Calculated properties

isolated Pt adatom at a close-packed step edge of Ir(100) | RPBE (remark: the same calculation in r2SCAN+rVV10 missed its lab check on metal adatoms) | adsorption energy at the step's foot, from the free atom (negative if bound) -5.242 eV